Simulation summary

Task: estimate the ωB97M-V/SMD//B3LYP-D4 with 12 explicit outer waters result for the aqueous half-reaction [Ir(NH3)3(H2O)3]⁴⁺ + e⁻ ⇌ [Ir(NH3)3(H2O)3]³⁺ (remark: the method's mean absolute error on like measurements is 0.19 V; a species often fell apart among outer waters).
Answer: E⁰ vs. standard hydrogen electrode 2.41 V

Q: What does ωB97M-V/C-PCM//B3LYP-D4 with no outer waters and a literature proton hydration energy give for the aqueous [NiF₄(H₂O)₂]⁻/[NiF₄(H₂O)₂]²⁻ couple (remark: the same calculation in ωB97M-V/SMD missed its lab check; a species may have a lower form)?
A: The E⁰ vs. standard hydrogen electrode is 1.56 V.

Task: estimate the ωB97M-V/SMD//B3LYP-D4 with 12 explicit outer waters result for aqueous [VO₂F(OH)]⁻ + H₂O + H⁺ + e⁻ → [VOF(OH)₂(H₂O)]⁻ (remark: the method's mean absolute error on like measurements is 0.19 V).
Answer: E⁰ vs. standard hydrogen electrode 0.81 V

Task: estimate the ωB97M-V/SMD//B3LYP-D4 with 12 explicit outer waters result for the aqueous half-reaction [AsO2(C2O4)(OH)]²⁻ + 2 H⁺ + 2 e⁻ ⇌ [AsO(C2O4)(OH)]²⁻ + H2O (ligand, in any protonation state: oxalate) (remark: the method's mean absolute error on like measurements is 0.19 V).
Answer: E⁰ vs. standard hydrogen electrode 0.43 V

Q: What does r²SCAN-D4/SMD//B3LYP-D4 with 12 explicit outer waters give for the single-electron reduction [CuF₃(H₂O)₃] → [CuF₃(H₂O)₃]⁻ in aqueous solution (remark: the method's mean absolute error on like measurements is 0.30 V)?
A: The E⁰ vs. standard hydrogen electrode is 1.94 V.

Task: estimate the r²SCAN-D4/SMD//B3LYP-D4 with 12 explicit outer waters result for the aqueous half-reaction [CeF4(H2O)4] + e⁻ ⇌ [CeF4(H2O)3]⁻ + H2O (remark: the method's mean absolute error on like measurements is 0.30 V; Ce's f orbital was held fixed, which can move it by several kJ/mol).
Answer: E⁰ vs. standard hydrogen electrode 0.08 V

Q: What does PBE0-D3(BJ)/SMD//B3LYP-D4 with 12 explicit outer waters give for the aqueous reduction [GeF₂(OH)₂(H₂O)₂] + 2 e⁻ → [GeOF₂]²⁻ + 3 H₂O (remark: the method's mean absolute error on like measurements is 0.19 V)?
A: The E⁰ vs. standard hydrogen electrode is -0.56 V.

Q: What does ωB97M-V/SMD//B3LYP-D4 with no outer waters give for the cathodic half-reaction [MoOF(OH)₃(H₂O)]⁻ + H⁺ + e⁻ → [MoF(OH)₄(H₂O)]⁻ in aqueous medium (remark: this method missed its lab check; the method's mean absolute error on like measurements is 0.49 V)?
A: The E⁰ vs. standard hydrogen electrode is -0.48 V.